DFT results

Formula, System, Method, Remark, Result
amorphous indium-zinc oxide (1:3 In:Zn), "O atom (of a hydroxyl; neighbours Zn at 2.06 Å (which has 4 O), In at 2.16 Å (5 O), In at 2.30 Å (6 O); H at 1.019 Å; 1.02 Å from the defect) at interstitial H (charge +1; as a hydroxyl; nearest metals Zn at 2.3 Å, Zn at 2.4 Å, In at 2.6 Å, In at 2.8 Å and In at 2.9 Å)", DFT-r2SCAN, "such values missed their lab check; a learned potential made the glass; the sign means little, as η is near 1", oxygen-17 quadrupolar coupling C_Q -3.32 MHz; quadrupole asymmetry parameter η 0.88
amorphous gallium-zinc oxide (5:1 Ga:Zn), "O atom (bonded to 3 Ga at 1.86 to 1.93 Å) (the lower in coupling of 2 such), defect-free, quenched sample 7", DFT-r2SCAN, such values missed their lab check; a learned potential made the glass, oxygen-17 quadrupolar coupling C_Q 3.09 MHz; quadrupole asymmetry parameter η 0.20
amorphous oxide with a metal composition of In:Ga:Zn = 3:2:1, "O atom (bonded to 3 In and 1 Ga at 1.87 to 2.30 Å), defect-free, quenched sample 4", HSE06 on r2SCAN geometries, such values missed their lab check; a learned potential made the glass, oxygen-17 quadrupolar coupling C_Q 2.72 MHz
amorphous oxide with a metal composition of In:Ga:Zn = 5:1:6, "O atom (bonded to 1 In, 1 Ga and 2 Zn at 1.88 to 2.29 Å), defect-free, quenched sample 6", DFT-r2SCAN, "such values missed their lab check; a learned potential made the glass; the sign means little, as η is near 1", oxygen-17 quadrupolar coupling C_Q -2.13 MHz; quadrupole asymmetry parameter η 0.90
reduced-density amorphous InGaZnO₄ (ρ = 5.53 g cm⁻³), "O atom (bonded to 4 In; 3.60 Å from the defect) at an O vacancy with one H 2.6 Å away (charge -1; as H on metal; the missing O was bonded to 2 In and 1 Zn; the metals nearest to the vacant site are In at 1.5 Å, In at 1.9 Å, Zn at 3.3 Å, Zn at 3.4 Å and Zn at 3.5 Å)", DFT-r2SCAN, "such values missed their lab check; a learned potential made the glass; the structure isn't a minimum in HSE06; metals trap two of the electrons, and in HSE06 such forms are almost never as stable as charge +1", oxygen-17 quadrupolar coupling C_Q 2.22 MHz; quadrupole asymmetry parameter η 0.44
amorphous oxide with a metal composition of In:Ga:Zn = 10:1:1, "O atom (bonded to 4 In at 2.11 to 2.17 Å), defect-free, quenched sample 7", DFT-r2SCAN, such values missed their lab check; a learned potential made the glass, oxygen-17 quadrupolar coupling C_Q -1.19 MHz; quadrupole asymmetry parameter η 0.86
amorphous gallium-zinc oxide (1:1 Ga:Zn), "O atom (bonded to 1 Ga and 3 Zn; 3.84 Å from the defect) at interstitial H (charge -1; as a hydroxyl; nearest metals Ga at 2.3 Å, Zn at 2.4 Å, Zn at 2.6 Å, Zn at 2.7 Å and Zn at 2.9 Å)", HSE06 on r2SCAN geometries, such values missed their lab check; a learned potential made the glass; metals trap two of the electrons, oxygen-17 quadrupolar coupling C_Q -3.41 MHz
amorphous oxide with a metal composition of In:Ga:Zn = 2:1:2, "O atom (bonded to 2 In and 2 Zn at 2.03 to 2.13 Å), defect-free, quenched sample 6", HSE06 on r2SCAN geometries, "such values missed their lab check; a learned potential made the glass; the sign means little, as η is near 1", oxygen-17 quadrupolar coupling C_Q -2.95 MHz
amorphous In-Ga oxide (In:Ga = 2:1), "O atom (bonded to 1 In and 2 Ga; 3.67 Å from the defect) at interstitial H (charge -1; as H on metal; nearest metals In at 1.9 Å, In at 2.3 Å, Ga at 3.0 Å, Ga at 3.1 Å and In at 3.2 Å)", LAK on r2SCAN geometries, such values missed their lab check; a learned potential made the glass; usually not the lowest form at this charge, oxygen-17 quadrupolar coupling C_Q 4.86 MHz
amorphous In-Ga-Zn oxide (In:Ga:Zn = 4:1:1), "O atom (bonded to 4 In at 2.07 to 2.41 Å), defect-free, quenched sample 7", DFT-r2SCAN, such values missed their lab check; a learned potential made the glass, oxygen-17 quadrupolar coupling C_Q 2.50 MHz; quadrupole asymmetry parameter η 0.56
amorphous gallium-zinc oxide (2:1 Ga:Zn), "O atom (bonded to 3 Ga at 1.87 to 1.93 Å) (the higher in coupling of 2 such), defect-free, quenched sample 6", DFT-r2SCAN, such values missed their lab check; a learned potential made the glass, oxygen-17 quadrupolar coupling C_Q 5.98 MHz; quadrupole asymmetry parameter η 0.16
amorphous indium-gallium oxide (1:2 In:Ga), "O atom (bonded to 4 In; 3.64 Å from the defect) at an O vacancy holding two H (charge 0; as two H on metals; the missing O was bonded to 2 Ga; nearest metals Ga at 1.7 Å, Ga at 1.9 Å, Ga at 2.6 Å, In at 3.4 Å and In at 3.5 Å)", LAK on r2SCAN geometries, such values missed their lab check; a learned potential made the glass; includes a lasting rearrangement of the glass, oxygen-17 quadrupolar coupling C_Q -2.75 MHz
amorphous indium-zinc oxide (2:1 In:Zn), "O atom (bonded to 2 In and 1 Zn; 3.58 Å from the defect) at an O vacancy with one H 4.4 Å away (charge -1; as H on metal; the missing O was bonded to 2 In and 2 Zn; the metals nearest to the vacant site are In at 1.8 Å, In at 2.0 Å, Zn at 2.2 Å, Zn at 3.2 Å and In at 3.5 Å)", HSE06 on r2SCAN geometries, "such values missed their lab check; a learned potential made the glass; the structure isn't a minimum in HSE06; it may ionize in a larger cell; metals trap two of the electrons, and in HSE06 such forms are almost never as stable as charge +1", oxygen-17 quadrupolar coupling C_Q 3.71 MHz
amorphous oxide with a metal composition of In:Ga:Zn = 3:1:1, "O atom (bonded to 1 In, 1 Ga and 1 Zn; 3.50 Å from the defect) at an O vacancy holding one H (charge -1; as H on metal; the missing O was bonded to 2 In and 2 Zn; nearest metals Zn at 1.7 Å, Zn at 1.9 Å, In at 2.4 Å, Zn at 2.5 Å and Ga at 3.2 Å)", LAK on r2SCAN geometries, "such values missed their lab check; a learned potential made the glass; it may ionize in a larger cell; metals trap two of the electrons, and in HSE06 such forms are almost never as stable as charge +1; includes a lasting rearrangement of the glass", oxygen-17 quadrupolar coupling C_Q 4.30 MHz
amorphous In-Ga oxide (In:Ga = 1:5), "O atom (of a hydroxyl; neighbours Ga at 2.03 Å (which has 3 O), Ga at 2.05 Å (5 O), Ga at 2.18 Å (5 O); H at 0.987 Å; 0.99 Å from the defect) at interstitial H (charge -1; as a hydroxyl; nearest metals Ga at 2.5 Å, Ga at 2.5 Å, Ga at 2.6 Å, Ga at 2.6 Å and Ga at 3.0 Å)", DFT-r2SCAN, "such values missed their lab check; a learned potential made the glass; metals trap two of the electrons, and in HSE06 such forms are almost never as stable as charge +1", oxygen-17 quadrupolar coupling C_Q -4.39 MHz; quadrupole asymmetry parameter η 0.24
amorphous oxide with a metal composition of In:Ga:Zn = 1:1:2, "O atom (bonded to 1 Ga and 2 Zn; 4.00 Å from the defect) at an O vacancy holding two H (charge 0; as two H on metals; the missing O was bonded to 1 Ga and 2 Zn; nearest metals Ga at 1.9 Å, Zn at 1.9 Å, Zn at 2.1 Å, Zn at 3.1 Å and Ga at 3.3 Å)", DFT-r2SCAN, such values missed their lab check; a learned potential made the glass, oxygen-17 quadrupolar coupling C_Q 4.03 MHz; quadrupole asymmetry parameter η 0.14
amorphous oxide with a metal composition of In:Ga:Zn = 1:4:1, "O atom (bonded to 1 In, 2 Ga and 1 Zn; 3.16 Å from the defect) at an O vacancy holding one H (charge +1; as H on metal; the missing O was bonded to 1 In and 2 Ga; nearest metals Ga at 1.8 Å, Ga at 1.9 Å, In at 2.4 Å, Ga at 3.2 Å and Ga at 3.5 Å)", HSE06 on r2SCAN geometries, such values missed their lab check; a learned potential made the glass, oxygen-17 quadrupolar coupling C_Q -4.85 MHz
amorphous oxide with a metal composition of In:Ga:Zn = 5:1:3, "O atom (bonded to 3 In and 1 Ga; to 2 In, 1 Ga and 1 Zn without the defect; 2.74 Å from the defect) at interstitial H (charge -1; as a hydroxyl; nearest metals Zn at 2.6 Å, In at 2.6 Å, Ga at 2.6 Å, Zn at 2.6 Å and Ga at 2.7 Å)", LAK on r2SCAN geometries, "such values missed their lab check; a learned potential made the glass; it may ionize in a larger cell; metals trap two of the electrons, and in HSE06 such forms are almost never as stable as charge +1; includes a lasting rearrangement of the glass", oxygen-17 quadrupolar coupling C_Q 3.88 MHz
glassy Ga₂O₃, "O atom (bonded to 3 Ga; 2.85 Å from the defect) at interstitial H (charge -1; as H on metal; nearest metals Ga at 1.6 Å, Ga at 1.8 Å, Ga at 2.8 Å, Ga at 2.8 Å and Ga at 3.0 Å)", DFT-r2SCAN, such values missed their lab check; a learned potential made the glass; usually not the lowest form at this charge; includes a lasting rearrangement of the glass, oxygen-17 quadrupolar coupling C_Q 6.06 MHz; quadrupole asymmetry parameter η 0.33
amorphous oxide with a metal composition of In:Ga:Zn = 2:1:3, "O atom (bonded to 3 In and 1 Ga at 1.91 to 2.34 Å), defect-free, quenched sample 7", HSE06 on r2SCAN geometries, such values missed their lab check; a learned potential made the glass, oxygen-17 quadrupolar coupling C_Q 1.93 MHz
amorphous oxide with a metal composition of In:Ga:Zn = 2:1:1, "O atom (bonded to 1 In, 1 Ga and 1 Zn; to 1 In, 1 Ga and 2 Zn without the defect; 2.92 Å from the defect) at an O vacancy (charge +2; the missing O was bonded to 1 In, 2 Ga and 1 Zn; nearest metals Ga at 2.1 Å, Ga at 2.3 Å, In at 2.7 Å, Ga at 3.0 Å and Zn at 3.0 Å)", LAK on r2SCAN geometries, such values missed their lab check; a learned potential made the glass; includes a lasting rearrangement of the glass, oxygen-17 quadrupolar coupling C_Q 2.35 MHz
amorphous In-Zn oxide (In:Zn = 1:5), "O atom (bonded to 1 In and 3 Zn; 2.74 Å from the defect) at interstitial H (charge -1; as a hydroxyl; nearest metals Zn at 2.3 Å, Zn at 2.3 Å, Zn at 2.5 Å, Zn at 2.5 Å and In at 2.6 Å)", HSE06 on r2SCAN geometries, "such values missed their lab check; a learned potential made the glass; it may ionize in a larger cell; metals trap two of the electrons, and in HSE06 such forms are almost never as stable as charge +1; the sign means little, as η is near 1", oxygen-17 quadrupolar coupling C_Q -3.20 MHz
amorphous In2O3, "O atom (bonded to 4 In at 2.14 to 2.28 Å), defect-free, quenched sample 7", DFT-r2SCAN, such values missed their lab check; a learned potential made the glass, oxygen-17 quadrupolar coupling C_Q 1.90 MHz; quadrupole asymmetry parameter η 0.20
amorphous oxide with a metal composition of In:Ga:Zn = 1:3:2, "O atom (bonded to 2 Ga and 2 Zn at 1.87 to 2.26 Å), defect-free, quenched sample 6", DFT-r2SCAN, such values missed their lab check; a learned potential made the glass, oxygen-17 quadrupolar coupling C_Q 3.04 MHz; quadrupole asymmetry parameter η 0.59